Simulation summary

Mo2VO6 (P42/mnm), (001) surface, 8.3 Å film by PBEsol -> net magnetization 0.10 μ_B/atom
Fe4 Pt5(110) surface (#139), 22.7 Å thick by r2SCAN+rVV10 -> net magnetization 1.67 μ_B/atom
Co1 Cu1(11-20) surface (#166), 7.4 Å thick by HSE06 -> net magnetization 1.00 μ_B/atom
Cu3 Mn1 Te4 (#215) by LDA -> net magnetization 0.26 μ_B/atom